First-principles data

compound & space group & system & method & remark & result \\
\hline
CH⁻ + CH2 fragmentation channel in DEA to gaseous C2H3 & - & parent molecule: vinyl radical & r2SCAN-D4//ωB97X-D3(BJ) & not checked against measurements & thermochemical threshold energy at 0 K 5.58 eV \\
fluorite-type CoSi2 & Fm-3m & Sn on Co's site & r²SCAN & not checked against measurements & relaxation volume 20.0 Å³; slope of the formation energy with tensile biaxial strain in the (001) plane -196 meV/%; slope of the formation energy with tensile strain under uniaxial stress along [100] -61 meV/% \\
hydroxylated α-Al2O3(0001) (15.3 bridging OH/nm²) & - & band of the C-H stretch of CH bonded to two C and Hf (the higher in wavenumber of 2 such; 4 modes per cell) at the reacting site after the step O-H* + Hf(MeCp)2Me(OMe) → O-Hf(MeCp)2(OMe)* + CH4, 1.4 nm² per periodic cell & r2SCAN+rVV10 & such values missed their lab check in r2SCAN+rVV10; the product may have lower forms & harmonic wavenumber (intensity-weighted mean) 3220 cm-1; anharmonic wavenumber (Morse estimate) 3093 cm-1; harmonic wavenumber with D in place of H 2389 cm-1 \\
gaseous TiS & - & name: titanium monosulfide & binary-encounter-Bethe (BEB) theory on Hartree-Fock orbitals with an ωB97M-V threshold & not checked against measurements; Hartree-Fock's electronic state may differ from DFT's & peak total electron-impact ionization cross section 9.40 Å²; electron energy at the peak of the ionization cross section 50 eV \\